DFT results

compound  space group  system  method  remark  result
AgIr3La2Sb4  C222, no. 21  tin at the antimony position (site 3 of 3), 1 out of 12  r2SCAN  -  substitution energy 0.31 eV
(100) WHf2Si2 surface  P4/mbm, no. 127  13.2 Å thick film  MS-PBEl  -  calculated band gap 0.00 eV
Cu8Ag  R-3, no. 148  -  PET-MAD-S 1.6 (machine-learned potential)  without LO-TO splitting  highest zone-center phonon 225 cm-1
MnScAsO  P4/nmm, no. 129  -  AM05  -  density of states within about 0.4 eV of the Fermi level 0.382 states/eV per atom; spin polarisation near the Fermi level -23.08 %; largest spin moment on one atom 1.653 μB
GaAlCs2C4O12  P-1, no. 2  -  OFR2  doubtful  hole mass (harmonic mean over directions) 5.052 m_e
GaZn3Hf2  Pmm2, no. 25  neutral vacant zinc site (next to 1 Ga and 2 Zn), pure-element reservoirs, 36-atom supercell  HSE06  doubtful: it includes the strain energy of another functional's geometry  formation energy 1.89 eV
BeZnSe2  -  (010) film, about 8 Å thick ({110} on the underlying cubic axes), with Te for the outermost Se  WC  -  calculated smallest direct gap 1.302 eV
HfZrSn  Pnma  neutral Hf-on-Sn antisite, 24-atom cell  AM05  -  density of states within about 0.4 eV of the Fermi level 0.850 states/eV per atom
Sr4PSe2  Cmcm  As substituting for P, 1 in 6  r2SCAN  -  lattice constant a 4.355 Å; lattice constant b 14.38 Å; lattice constant c 14.70 Å; mean distance from the doped site to its 6 nearest neighbours 3.226 Å; change in volume per atom 0.384 %
(110) Mn2TiSb surface  Fm-3m, no. 225  4.2 Å thick film  PBEsol  doubtful  density of states within about 0.2 eV of the Fermi level 0.798 states/eV per atom; spin polarisation near the Fermi level -1.22 %; largest spin moment on one atom 2.010 μB
Nb3B4  Immm  (010) surface, 6.6 Å film  r2SCAN  -  mean distance to the nearest neighbour 2.027 Å; distance between the film's outermost nuclei 4.912 Å; shortest distance between two atoms 1.751 Å
(010) Sn4RhLa2 surface  Amm2, no. 38  9.2 Å thick film  optB88-vdW  -  work function 3.60 eV
(010) double perovskite NiMnIn2O6 surface  -  5.3 Å thick film  HSE06  -  electron affinity 4.62 eV
SnIr2LaGe  P4/nmm, no. 129  indium at the germanium position, 1 out of 8  HSE06  -  substitution energy 0.98 eV
(010) InAuMgCa surface  Cmc21, no. 36  5.2 Å thick film  r2SCAN  -  surface energy 0.82 J/m2
(100) Nb4Ta2CN5 surface  C2/m, no. 12  11.3 Å thick film  HSE06  -  calculated band gap 0.00 eV